First-principles data

Ta diffusion along the (21-31) twin boundary in hcp Ru | RPBE (remark: the same calculation in r2SCAN missed its lab check) | activation energy including any defect formation (along [-12-1-3]): 3.12 eV | activation energy including any defect formation (in the plane, perpendicular to [-12-1-3]): 3.12 eV
SiOₓ glass (x = 1.5, simulated as Si<sub>44</sub>O<sub>66</sub>), reaction Si-O + H2 → Si-H + H-O of one molecule with one Si-O bond, at one 1.6 Å bond picked as typical, with the attacked Si bonded to 4 O, and the leaving O to 2 Si at an angle of 156° to the bond | PBE0-D3(BJ) on r2SCAN+rVV10 geometries (remark: the glass is a bond-switching model) | calculated gap of the cell at Γ (before the molecule comes): 4.58 eV | calculated gap of the cell at Γ (with the molecule beside it, before it reacts): 4.56 eV
amorphous In-Ga-Zn oxide (In:Ga:Zn = 1:3:2), O atom (bonded to 2 Ga and 2 Zn; 3.01 Å from the defect) at an O vacancy (charge 0; the missing O was bonded to 2 Ga and 1 Zn; nearest metals Ga at 1.5 Å, Ga at 1.6 Å, Zn at 1.9 Å, Ga at 3.5 Å and Zn at 3.5 Å) | LAK on r2SCAN geometries (remark: such values missed their lab check; a learned potential made the glass; the sign means little, as η is near 1) | quadrupole coupling C_Q of ¹⁷O: -2.30 MHz
clean monoclinic HfO<sub>2</sub>(001) surface, Al atom (in C4H10Al; bonded to 2 C, and to 2 O of the surface) of reacted AlEt3 (split into C4H10Al (on Hf and O) and C2H5 (on Hf)), coverage 0.95 per nm² | r2SCAN on r2SCAN+rVV10 geometries (remark: the surface is metastable, as it has a lower form; other products may be lower) | Bader charge of Al (ground state): 2.36 e | Bader charge of Al (with the core hole, counting its charge): 2.53 e | adsorbate's gain of Bader electrons with the core hole (which overstates the charge transfer): 0.30
F-terminated amorphous Al<sub>2</sub>O<sub>3</sub> (7.2 F nm⁻²), Cl atom (in Cl2HSi; bonded to Si; one of 2 alike) of reacted SiHCl3 (split into Cl2HSi (on O) and Cl (on Al)), coverage 0.90 per nm² | PBEsol ΔSCF on r2SCAN+rVV10 geometries (remark: not checked against measurements; one small patch, and a learned potential made the glass; the surface is metastable, as it has a lower form; other products may be lower) | core-level Cl 2p3/2 binding-energy shift (relative to Cl bonded to Si in gaseous SiHCl3): -0.51 eV
reaction Ir(cod)(Cp)* + O* → Ir(cod)* + cyclo[CH(O)CHCHCHCH]* on Ir(100), cod: 1,5-cyclooctadiene | rev-vdW-DF2 (remark: this method missed its lab check; the path may rise further; the barrier may be too low, as DFT didn't follow the whole path; only an estimate, as no saddle converged) | activation barrier from the separately adsorbed reactants: 0.15 eV
amorphous Ga-Zn oxide (Ga:Zn = 1:5), O atom (bonded to 3 Zn; to 4 Zn without the defect; 1.69 Å from the defect) at interstitial H (charge +1; as a hydroxyl; nearest metals Zn at 2.5 Å, Zn at 2.6 Å, Zn at 2.6 Å, Zn at 2.7 Å and Zn at 2.7 Å) | DFT-r2SCAN (remark: such values missed their lab check; a learned potential made the glass; includes a lasting rearrangement of the glass) | quadrupole coupling C_Q of ¹⁷O: -2.89 MHz | field-gradient asymmetry η: 0.70
freestanding (110)-oriented rutile GeO<sub>2</sub> (P42/mnm) film 4 cation layers thick, 2×1 cell, with 1 × (3 O replaced by 2 N) on each face per 36 Å² cell | r2SCAN+rVV10 (remark: not checked against measurements) | mean bond length in cation layer 1 (counted from the surface, mean of both faces): 1.883 Å | mean bond length in cation layer 2 (counted from the surface, mean of both faces): 1.887 Å
polar orthorhombic (Pca21) ZrO2 with Al on 6.25% of the cation sites and Ta on 6.25% of the cation sites, (001) film at -2% biaxial strain, one quasi-random Zr28Al2Ta2O64 cell, uniform polarization reversal with oxygen crossing the cation planes, through Pbcm | r2SCAN+rVV10 | mean travel of the anions relative to the cations: 0.724 Å | effective charge of an anion over its travel: -1.96 e
insertion SiH<sub>2</sub>I<sub>2</sub>(g) + SiHCl(g) → SiH<sub>2</sub>ISiHClI(g) | ωB97X-D3(BJ) | Si-I distance (broken bond, in the product): 3.79 Å | Si-I Mayer bond order (broken bond, in the product): 0.03 | Si-Si distance (new bond in the product): 2.31 Å | Si-Si Mayer bond order (new bond in the product): 0.92 | Si-I distance (new bond in the product): 2.41 Å | Si-I Mayer bond order (new bond in the product): 1.18
α-cristobalite SiO<sub>2</sub>(101) surface with 4.9 single silanol groups per nm², C atom (bonded to H, 2 C and Mg; one of 8 alike) of intact adsorbed Mg(EtCp)2, coverage 0.61 per nm² | PBEsol ΔSCF on r2SCAN+rVV10 geometries (remark: not checked against measurements) | core-level C 1s binding-energy shift (relative to C bonded to H, 2 C and Mg in gaseous Mg(EtCp)2, a mean over 8 such atoms): -0.99 eV
alpha-diantimony tritelluride, interstitial Ni atom | DFT-HSE06 (remark: an unsure finite-size correction; a lower state may be missing; spin-orbit coupling matters here, and is left out; less sure for a partly filled d or f shell; this method missed its lab check) | transition level above valence band (+1/0): 0.39 eV | transition level below conduction band (+1/0): 0.09 eV
hexagonal Re (rhenium) (#194), substrate-free layer, 0.67 nm thick, parallel to the (0001) plane, 3 atomic layers, 300 K, current along [11-20] | PBEsol + non-self-consistent spin-orbit coupling on rescaled r2SCAN geometries (remark: not checked against measurements) | ballistic conductance per width: 14.4 G₀/nm | ballistic conductance per cross-sectional area: 1.68 ×10¹⁵ S/m² | ratio to the bulk's ballistic conductance per area: 1.72 | ratio to the bulk's conductivity (at the same constant relaxation time): 1.75
amorphous In-Ga-Zn oxide (In:Ga:Zn = 2:1:3), O atom (bonded to 1 Ga and 2 Zn; 3.88 Å from the defect) at an O vacancy holding two H (charge +2; as one H on metal and a hydroxyl; the missing O was bonded to 3 In and 1 Zn; nearest metals In at 2.1 Å, In at 2.1 Å, Zn at 2.5 Å, In at 2.6 Å and Zn at 3.2 Å) | DFT-r2SCAN (remark: such values missed their lab check; a learned potential made the glass) | quadrupole coupling C_Q of ¹⁷O: 4.22 MHz | field-gradient asymmetry η: 0.69
Al adatom on single-layer 1T-SnS<sub>2</sub> | r2SCAN+rVV10 (remark: may depend on the cell and k-mesh) | distance to the nearest S atom (at its lowest site): 2.25 Å | height above the clean surface's outermost atom (at its lowest site): -0.05 Å | Bader charge (at its lowest site): 2.27 e | magnitude of its Hirshfeld spin moment (at its lowest site): 0.00 μB
cubic RuTi (#221), Ca diffusing by the vacancy mechanism, on Ti's site, paired with a vacancy of Ti | DFT-r2SCAN (remark: this method missed its lab check; may not be converged with the cell's size; an upper bound) | activation energy of diffusion at a fixed vacancy concentration: 2.58 eV
interstitial O in the subsurface region of the Si-terminated MnP-type RhSi(011) surface, axes b < a < c, the most weakly bound atom of an adsorbed layer of 5.1 O atoms/nm² (4 per cell), with the others left on the surface, most stable site 2.15 to 4.3 Å deep | RPBE on rescaled rev-vdW-DF2 geometries (remark: the same calculation in rev-vdW-DF2 missed its lab check on pure metals; a host atom moved far off its site; reference state: metastable, as a structure with a displaced host atom lies lower) | energy relative to O on the surface: 1.94 eV
Hf–N bond cleavage in Hf(OH)<sub>3</sub>-NHHf(OH)<sub>3</sub> (a cluster model of the oxidized hafnium nitride surface) by F⁻ in aqueous solution, 3 further explicit waters, etchant at 1 mol/L, a path on which the metal first binds the new group | PBE0-D3(BJ)/SMD//B3LYP-D4 (remark: this method missed its lab check; the metal has fewer neighbors than in many solids, so may react far more easily than its film; the metal may hold too few waters; ωB97M-V's barriers on metals are below measured ones; forms with a further bridge, which can be much lower, were left out) | Gibbs energy barrier at 25 °C (largest rise from the reactants or any minimum reached first): 57.5 kJ/mol | log10 of the Eyring rate per bond in s⁻¹ (25 °C, 1 mol/L of etchant): 2.7
M-phase (P21/c) HfO<sub>2</sub> (001) film with 6 layers of metal ions and vacuum on both sides, 2×1 cell, bare, doped with 1 Ce for Hf per 53 Å² cell, dopants in the second cation layer | r2SCAN+rVV10 (remark: not checked against measurements) | mean change on doping in the bond vectors of cation layer 1 (counted from the face near the dopants): 0.09 Å | mean change on doping in the bond vectors of cation layer 2 (counted from the face near the dopants): 0.12 Å | mean change on doping in the bond vectors of cation layer 3 (counted from the face near the dopants): 0.05 Å | mean change on doping in the bond vectors of cation layer 4 (counted from the face near the dopants): 0.02 Å | mean change on doping in the bond vectors of cation layer 5 (counted from the face near the dopants): 0.01 Å | mean change on doping in the bond vectors of cation layer 6 (counted from the face near the dopants): 0.01 Å
product complex of the gas-phase protonolysis Ti(N(CH<sub>3</sub>)<sub>2</sub>)4 + H<sub>2</sub>O<sub>2</sub> → Ti(N(CH<sub>3</sub>)<sub>2</sub>)3(OOH) + HN(CH<sub>3</sub>)<sub>2</sub>, singlet | ωB97X-D3(BJ) | H-N distance (bond that the reaction forms): 1.02 Å | H-N Mayer bond order (bond that the reaction forms): 0.94
loss of one I atom from adsorbed NiI<sub>2</sub> to the surface, forming NiI* and I*, on Al-terminated NiAl(100) | rev-vdW-DF2 (remark: this method puts whole depositions too far uphill) | reaction energy (each species adsorbed separately): -0.15 eV
unsupported 6-cation-layer (001) slab cleaved from ferroelectric o-ZrO<sub>2</sub> (Pca21), polar axis c, with 1 × (O replaced by 2 Cl) on each face per 27 Å² cell, faces named by its polarization as cut | PBEsol on r2SCAN+rVV10 geometries (remark: not checked against measurements; the film left that phase as it relaxed, and what it became depends on the search; rough, as the bare film leaves this phase) | energy change from the bare film (per O replaced by 2 Cl, taking up HCl and giving off H2O, negative if favorable): -0.819 eV
gaseous GaCp3⁻, doublet, anion of: tris(cyclopentadienyl)gallium | ωB97X-D3(BJ) | shortest Ga-C distance (center to ligand): 2.142 Å | longest Ga-C distance (center to ligand): 3.560 Å | Cp-Ga-Cp angle: 107 degrees
a shorted capacitor of polar (Pca21) Hf0.5Zr0.5O2 (001) between W(110) electrodes, 8 cation planes thick, ordered alloy, bcc W strained to fit the film, abrupt single-domain model, polarization counted from cubic fluorite, with Mo in place of all the outermost cations and 1 O added for each outermost cation at its top interface | PBEsol with a finer k-mesh on r2SCAN+rVV10 geometries (remark: not checked against measurements; an energy is sensitive to spin) | energy difference between the polarities (polarized up minus down): -1.07 J/m²